titanium orthosilicate (100) [P-42_1m] (film thickness 6.6 Å) was studied in GW (G0W0@r²SCAN), where its computed band gap Eg equals 5.1 eV. Within hybrid DFT (HSE06), Pd2NiTe2 (010) [Ibam] (film thickness 11.3 Å) is found to have a computed band gap Eg of 0.0 eV.